GaZnTa4C2 [P-6m2], (11-20) facet, 4.6 Å thick film
functional: optB88-vdW
WF: 4.0 eV

BiSnIn [I4mm], (100) facet, 5.4 Å thick film
functional: HSE
remark: doubtful
WF: 3.8 eV

MoW2Nb [F-43m], (110) facet, 11.2 Å thick film
functional: HSE12
WF: 4.7 eV

Y2NiGe, (010) film, about 8 Å thick (on the ordered crystal's own axes), with Fe for the outermost Ni
functional: r²SCAN
WF: 3.4 eV

Y2BaS3 [P-3m1], (10-10) facet, 13.8 Å thick film
functional: HSE
WF: 3.6 eV

Al2Pt8Rh [C2/m], (001) facet, 11.8 Å thick film
functional: HSE
WF: 4.8 eV

Ga2PtRhCa [P4/nmm], (100) facet, 4.2 Å thick film
functional: HSE
WF: 3.9 eV

Pt2Ta [Immm], (110) facet, 11.4 Å thick film
functional: HSE
WF: 4.9 eV

Nb3Ti3GeSi2, thin film exposing the (10-10) face, thickness: approx. 12 Å, indexing: ordered cell, substitution: Pb for outermost Si
functional: v2-sregTM
WF: 4.3 eV

GaLa5Se4 [I4/m], (100) facet, 19.2 Å thick film
functional: HISS
WF: 2.5 eV

In2PdLa3Mg3, thin film exposing the (10-10) face, thickness ≈ 13 Å, indices referred to the ordered cell
functional: r²SCAN
WF: 3.0 eV

CuNiNb6 [I4/mmm], (100) facet, 11.6 Å thick film
functional: r²SCAN
WF: 4.4 eV

CmAs [Fm-3m], (001) facet, 8.7 Å thick film
functional: HSE
WF: 3.8 eV

NbTa2P3 [R32], (10-10) facet, 4.9 Å thick film
functional: r²SCAN
WF: 4.4 eV

rock-salt YSb, (001) facet, 9.2 Å thick film
functional: HSE
WF: 3.9 eV

LiTiFePt [F-43m], (110) surface, 4.2 Å film
functional: r²SCAN+rVV10
remark: doubtful
WF: 3.8 eV